First-principles data

Compound, Space group, Theory, Formation energy [eV per atom]
monoclinic W3Ta2HfC6, "Pm, #6", DFT (PBEsol), -0.33